Computed values

ScAgAuIn (F-43m)
functional: r²SCAN
small-sphere absorption in water over the 400–700 nm range: 18 μm²/μm³
small-sphere absorption in water over the 700–1350 nm range: 4.5 μm²/μm³

orthorhombic AgAu6Mg5 (Immm)
functional: r²SCAN
small-sphere absorption in water over the 400–700 nm range: 9.6 μm²/μm³
small-sphere absorption in water over the 700–1350 nm range: 2.2 μm²/μm³

tetragonal CaGe3Ru (I4mm)
functional: r²SCAN
small-sphere absorption in water over the 400–700 nm range: 19 μm²/μm³
small-sphere absorption in water over the 700–1350 nm range: 4.5 μm²/μm³

CaAgZn2Ga2 (P-3m1)
functional: r²SCAN
small-sphere absorption in water over the 400–700 nm range: 16 μm²/μm³
small-sphere absorption in water over the 700–1350 nm range: 4.7 μm²/μm³

UAl2Si (P4/mmm)
functional: r²SCAN
small-sphere absorption in water over the 400–700 nm range: 14 μm²/μm³
small-sphere absorption in water over the 700–1350 nm range: 4.6 μm²/μm³

tetragonal Ag2Cl5Cs2 (P4/mmm)
functional: r2SCAN+rVV10
small-sphere absorption in water over the 400–700 nm range: 5.0 μm²/μm³
small-sphere absorption in water over the 700–1350 nm range: 21 μm²/μm³

BaSrCuSi3 (Fmmm)
functional: r²SCAN
small-sphere absorption in water over the 400–700 nm range: 10 μm²/μm³
small-sphere absorption in water over the 700–1350 nm range: 5.7 μm²/μm³

Ca8Rh3Pt2 (Cmmm)
functional: r²SCAN
small-sphere absorption in water over the 400–700 nm range: 29 μm²/μm³
small-sphere absorption in water over the 700–1350 nm range: 6.4 μm²/μm³

tetragonal CFe2MgNi (P4/mmm)
functional: r²SCAN
small-sphere absorption in water over the 400–700 nm range: 18 μm²/μm³
small-sphere absorption in water over the 700–1350 nm range: 7.8 μm²/μm³

tetragonal CuLa4Zn3 (P4/mmm)
functional: r²SCAN
small-sphere absorption in water over the 400–700 nm range: 21 μm²/μm³
small-sphere absorption in water over the 700–1350 nm range: 5.5 μm²/μm³

NiAs-type chromium monoantimonide
functional: r²SCAN
small-sphere absorption in water over the 400–700 nm range: 12 μm²/μm³
small-sphere absorption in water over the 700–1350 nm range: 5.6 μm²/μm³

orthorhombic LaNb2O7Rb2 (Cmcm)
functional: r²SCAN
small-sphere absorption in water over the 400–700 nm range: 2.2 μm²/μm³
small-sphere absorption in water over the 700–1350 nm range: 16 μm²/μm³